Task: estimate the PBEsol result for Mg2Ni3O8 (C2/m).
Answer: cell volume per atom 9.7 A^3/atom

Task: estimate the PET-OMat-S (machine-learned potential) result for ordered Mg0.5Hg0.5GaAlS3Se (P1).
Answer: cell volume per atom 24.0 A^3/atom

Task: estimate the r2SCAN result for Sn2AsTe (R-3m).
Answer: cell volume per atom 27.6 A^3/atom

Task: estimate the SevenNet-0 (machine-learned potential) result for Fe5Si (P4/mmm) (remark: doubtful: it relaxed to a cell whose proportions differ from the given one's by over 8%).
Answer: cell volume per atom 11.5 A^3/atom

Q: What does HISS give for PtAl4Ga (P4/mmm)?
A: The cell volume per atom is 17.5 A^3/atom.

Task: estimate the PET-OMat-S (machine-learned potential) result for ordered Sr0.5Ca0.5PdAg (Imm2).
Answer: cell volume per atom 21.6 A^3/atom

Task: estimate the MACE-MPA-0 (machine-learned potential) result for ordered Al0.25In0.25Ga0.5P0.25Sb0.75 (Pm).
Answer: cell volume per atom 28.9 A^3/atom

Q: What does r2SCAN give for In4Al4N2As5P (Cm)?
A: The cell volume per atom is 21.5 A^3/atom.

Q: What does r2SCAN give for AlIn5P2As3Sb (Pm)?
A: The cell volume per atom is 27.5 A^3/atom.

Task: estimate the EAM (force field) result for Fe2Co4Ni3Pd (P1).
Answer: cell volume per atom 11.6 A^3/atom

Q: What does r2SCAN give for CaLa2RhO6 (R-3)?
A: The cell volume per atom is 13.6 A^3/atom.

Q: What does PBEsol give for YCo2Si2 (I4/mmm)?
A: The cell volume per atom is 14.3 A^3/atom.

Q: What does HSE06 give for ordered Zr0.75Ti0.25O2 (Cm)?
A: The cell volume per atom is 14.0 A^3/atom.

Q: What does MACE-MPA-0 (machine-learned potential) give for Cr3Si-type Ta3Pt?
A: The cell volume per atom is 17.1 A^3/atom.

Q: What does HSE06 give for SrPdGa (P-62m)?
A: The cell volume per atom is 22.6 A^3/atom.

Task: estimate the HSE06 result for ordered Mg0.2Zn0.8S0.6Se0.4 (I-4m2).
Answer: cell volume per atom 21.7 A^3/atom